compound, symmetry, method, intraband plasma frequency [eV], Fermi velocity v_F (rms) [×10⁵ m/s], resistivity–mean free path product (ρλ) [×10⁻¹⁶ Ω m²], minimum unscreened plasma frequency [eV], largest principal plasma frequency [eV], ρ × λ (best axis) [×10⁻¹⁶ Ω m²]
Hf5Sn3N, P63/mcm, DFT-r2SCAN, 2.60, 3.50, 27.2, 2.18, 3.28, 18.2
tetragonal SrCa2Zn, P4mm, DFT-r2SCAN, 3.83, 4.59, 17.4, 3.73, 4.03, 16.4
tetragonal TiPd8, I4/mmm, DFT-r2SCAN, 4.93, 3.91, 9.79, 4.77, 5.01, 9.57
tetragonal FeNi2Cu, I4/mmm, DFT-r2SCAN, 6.42, 6.13, 8.58, 6.01, 7.18, 6.45
monoclinic La6InSe5, C2/m, r²SCAN+rVV10, 3.20, 4.97, 24.7, 3.02, 3.35, 23.0
orthorhombic HfAu2Zn8, Immm, DFT-r2SCAN, 4.24, 6.42, 19.8, 3.25, 5.51, 12.5
orthorhombic La3Al, Pmmn, DFT-r2SCAN, 3.29, 3.38, 16.5, 2.87, 3.79, 12.9
tetragonal Ba2PdCu3Sb4, P-4m2, DFT-r2SCAN, 4.18, 6.39, 19.6, 2.54, 4.79, 15.3